1. CaLaPt in F-43m, neutral La vacancy, La-rich: r²SCAN unrelaxed defect formation energy 2.18 eV, change in total magnetic moment 0.0 Bohr magnetons
2. zinc-blende GaSb in F-43m, Ga on Sb's site next to Ga on Sb's site: HSE pairing energy for E<sub>F</sub> at midgap (positive = bound) -0.13 eV, pairing energy for E<sub>F</sub> at the CBM (positive = bound) -0.76 eV
3. Hf<sub>3</sub>O<sub>3</sub>N<sub>2</sub> in No. 8, substitutional Cl on the O site (Cl<sub>O</sub>), Wyckoff site 2a, x = 0.91, y = 0, z = 0.82: HSE (+1/0) defect level above the top of the valence band 3.47 eV, (+1/0) defect level below the bottom of the conduction band 1.07 eV, (0/-1) defect level above the top of the valence band 3.73 eV, (0/-1) defect level below the bottom of the conduction band 0.81 eV
4. CaZn2Sb2 in P-3m1, (10-12) surface, ending in Sb over Zn: r2SCAN+rVV10 perpendicular relaxation of the outermost antimony atoms away from the slab's central plane 0.17 Å
5. α-silicon nitride, Si self-interstitial (Si<sub>i</sub>): HSE (+3/+2) defect level above the top of the valence band 0.31 eV, (+3/+2) defect level below the bottom of the conduction band 5.82 eV, (+2/+1) defect level above the top of the valence band 2.82 eV, (+2/+1) defect level below the bottom of the conduction band 3.32 eV, (+1/0) defect level above the top of the valence band 3.54 eV, (+1/0) defect level below the bottom of the conduction band 2.60 eV
6. AgSnO(AsO₄) in C2/c, molybdenum substituting for arsenic (MoAs), Δμ from equilibrium with the host's decomposition products: r2SCAN with HSE06 band edges (remark: further charges may be stable) defect formation energy at the valence band maximum (q = +1) -0.50 eV, defect formation energy at the valence band maximum (q = 0) 1.50 eV
7. C<sub>16</sub>H<sub>12</sub>CdN<sub>10</sub>S<sub>2</sub> (010) in No. 2, top layer H, then H and C, from the bulk band edges: HSE electron affinity χ 1.75 eV
8. HfO<sub>2</sub> (hafnium oxide) in No. 29, vacancy-Ti pair (V<sub>Hf</sub>–Ti<sub>Hf</sub>): HSE (remark: Ti_Hf–v_Hf(-4) may not be converged; Ti_Hf–v_Hf can rearrange into a lower defect) metastable (-3/-4) defect level above the top of the valence band 1.72 eV, metastable (-3/-4) defect level below the bottom of the conduction band 4.36 eV
9. Na2LiAlF6 in P21/c, (10-1) surface, ending in F over F, from the bulk band edges: HSE electron affinity χ 0.52 eV
10. NaFe(SO4)F·2H2O in P21/m, (100) surface, ending in 2 H over Na, from the bulk band edges: r2SCAN+U VBM depth below vacuum 5.21 eV
11. Ti<sub>2</sub>FePtSb<sub>2</sub> (titanium iron platinum antimonide) in No. 122, Sb vacancy (V<sub>Sb</sub>): r2SCAN with HSE06 band edges ZPL energy for electron capture by the -1 charge state 0.80 eV, lattice relaxation energy for electron capture by the -1 charge state 0.12 eV, luminescence band maximum for radiative capture of an electron by the defect with charge -1 0.68 eV, 300 K emission peak width (FWHM) for capture of a CBM electron by the -1 charge state 0.19 eV
12. α-Al2O3 in R-3c, Ca on Al's site next to a vacancy of Al: HSE (remark: Ca_Al–v_Al(+3) can rearrange into a lower defect; the host may rearrange around Ca_Al–v_Al(+3); Ca_Al–v_Al can rearrange into a lower defect; shallow levels aren't counted) maximum stable charge 3 e